| Formula | Space group | Method | Stiffness coefficient c46 [GPa] |
|---|---|---|---|
| W₂VAlO₈ | P2/c, No. 13 | r²SCAN+U | -8.2 |